Simulation summary

Crystal	Case	Functional	Remark	net Bader charge of the reacting Ta at the TS [e]	net Bader charge of the reacting N at the TS [e]
SiO2(101) (α-cristobalite, 4.9 single silanols/nm²)	reaction O-Ta(NMe2)4* + H2O + H2O → O-Ta(NMe2)3(OH)* + HNMe2 + H2O (co-reactant's ligand exchange; following O-H* + Ta(NMe2)5 → O-Ta(NMe2)4* + HNMe2; the grafted Ta is bonded to one O of the surface), simulation cell of area 1.63 nm²	r²SCAN+rVV10	charges from the smooth valence density	2.73	-1.24